First-principles data

## Be4SeTe3 [P-4m2]
TASK results
harmonic mean of the directional hole effective masses: 0.321 m_e